Simulation summary

At the r²SCAN+rVV10 level, orthorhombic Tb$_3$GaTe$_2$ (terbium gallium telluride) (Immm, #71) shows a shear modulus of 37 GPa and a Young's modulus of 93 GPa.
According to r2SCAN meta-GGA, TmNi3Zn9 (C2/m, no. 12) has a shear modulus of 54 GPa and a Young's modulus of 141 GPa.